{"formula": "β-Si3N4(0001) with 6.0 NH2 and 6.0 NH per nm²", "case": "band of the antisymmetric N-H stretch of weakly hydrogen-bonded NH2 bonded to Si (4 modes per cell) at the reacting site after the step N-H* + MoF6 → N-MoF5* + HF, 1.5 nm² cell", "xc": "PBEsol", "remark": "not checked against measurements; the product may have lower forms", "infrared band strength per cell for out-of-plane polarisation [km/mol]": 31}
{"formula": "4H-silicon carbide", "case": "Mn-for-Si substitution (MnSi), 4H polytype, charge +1, spin 1, on the hexagonal site of Si, about C3v symmetry, nucleus: C with 4 Si at 1.87 to 1.90 Å, 3.61 Å from the atom with the most spin, mean of 3 alike", "xc": "r2SCAN on HSE06 geometries", "remark": "may be spin-contaminated; in a test radical the isotropic part was over 25% off the all-electron value", "¹³C Fermi contact term a [MHz]": 0.58, "axial component b of the carbon-13 hyperfine tensor (A∥ = a + 2b) [MHz]": 0.51}
{"formula": "thermal ALD of Mo on Mo(110) from Mo(CO)6, then O2, then NH3", "case": "doses: 10 Pa for 2 s then 100 Pa for 10 s then 100 Pa for 10 s, with 5 s purges", "xc": "a mean-field microkinetic model on optB88-vdW//rev-vdW-DF2 (worse than guessing on published processes)", "remark": "this model missed its lab check; the model has no sink for the precursor's carbon, so any that stays limits growth; saturation is unsure, as dense layers rebuild the surface; unlimited, CVD-like growth from an endless supply of gas, with solid MoO2 favoured", "net Mo deposition per ALD cycle at 200 °C [atoms/nm²]": 580}
{"formula": "CdAgSb", "sg": "F-43m, #216", "case": "geometry optimized at the r²SCAN level", "xc": "r2SCAN + spin-orbit coupling", "remark": "without dispersion, so weakly bound layers or chains may lie too far apart", "ρ₀λ figure of merit in the constant-mean-free-path approximation [×10⁻¹⁶ Ω m²]": 19.7}
{"formula": "gas-phase ion-pair formation e⁻ + Rh(hfac)(C2H4)2 → Rh(C2H4)2⁺ + hfac⁻ + e⁻", "case": "hfac: hexafluoroacetylacetonato", "xc": "PBE0-D3(BJ)//ωB97X-D3(BJ)", "remark": "not checked against measurements; a ground state's spin is unsure", "thermochemical threshold E_th(0 K) [eV]": 6.90}
{"formula": "H–Si(100)(2×1) with one Si–H bond per dimer atom", "case": "band of the Si-H stretch of SiH bonded to three Si (one mode per cell) at the reacting site after the step Si-H* + HfI4 → Si-HfI3* + HI, cell area 1.2 nm²", "xc": "rev-vdW-DF2", "remark": "not checked against measurements; the product may have lower forms", "infrared band strength per cell for out-of-plane polarisation [km/mol]": 6.0}
{"formula": "(101) surface of α-cristobalite SiO2 with a single-silanol density of 4.9 nm⁻²", "case": "Zn atom (in C2H5Zn; bonded to C, and to O of the surface) of the adsorbed product of the step O-SiMe3* + ZnEt2 → O-ZnEt* + SiMe3Et (earlier: SiMe3(NMe2) binds at O-H and loses NMe2 as HNMe2), at a coverage of 0.61/nm²", "xc": "PBEsol ΔSCF on r2SCAN+rVV10 geometries", "remark": "not checked against measurements; the product may have lower forms", "core-level Zn 2p3/2 binding-energy shift (relative to Zn bonded to 2 C in gaseous ZnEt2) [eV]": -0.32}
{"formula": "H_i defect in amorphous In-Ga-Zn oxide, cation ratio In:Ga:Zn = 1:3:6", "case": "154-atom cell, configuration 3", "xc": "HSE06 + transition-state theory with r2SCAN prefactors", "remark": "a learned potential made the glass; the activation energy is too high, to judge by measurements", "log10 D (cm²/s) at 400 °C, E_F at the CBM, with trapping in charge state -1": -10.5}
{"formula": "CH3C(C)CH* → CH2C(C)CH* + H* on Ru(10-15)", "xc": "harmonic transition-state theory on optB88-vdW//rev-vdW-DF2", "remark": "the same calculation in rev-vdW-DF2 missed its lab check on barriers", "log₁₀ of the forward rate constant k_f (s⁻¹) at 200 °C": 4.4, "log₁₀ of the forward rate constant k_f (s⁻¹) at 300 °C": 5.8, "log₁₀ of the forward rate constant k_f (s⁻¹) at 400 °C": 6.8, "log10 of the reverse rate coefficient in s⁻¹ per surface site at 300 °C, for unit coverages of the reacting species": 8.0}
{"formula": "Ta2Si", "sg": "I4/mcm", "xc": "r2SCAN + Boltzmann transport", "remark": "this method missed its lab check", "ρ_ph along the a axis at 295 K [μΩ-cm]": 42.7, "phonon-limited electrical resistivity along c at 295 K [μΩ-cm]": 27.9, "direction-averaged phonon-limited resistivity at 295 K [μΩ-cm]": 36.3}
{"formula": "gas-phase proton-transfer reaction SiH2Cl2 + (CH3)2NNH2 → SiH2ClNHN(CH3)2 + HCl", "xc": "CCSD(T)//ωB97X-D3(BJ)", "remark": "the same calculation in ωB97M-V missed its lab check on activation energies", "ΔH‡(298 K) relative to separated reactants on the singlet surface [kJ/mol]": 32.7}
{"formula": "amorphous HfO2 with 6.7 OH per 100 Å² of surface", "case": "tricarbonyl(trimethylenemethane)ruthenium adsorbed on a full inhibitor layer of 3-hexyne (bound by hexyne + H* → C6H11*; 2.5 per nm²), less one molecule per cell,, 1.19 nm² surface unit cell, gas-phase pressure of 10 Pa", "xc": "transition-state theory on r2SCAN+rVV10", "remark": "not checked against measurements; one patch of a glass that a learned potential made; with estimated vibrations", "common logarithm of the fraction of sites occupied by the intact molecule at equilibrium at 250 °C, disregarding reactions": -6.9}